First-principles data

## Pd4SnGe in Pnma, #62
r2SCAN results
formation enthalpy: -0.53 eV per atom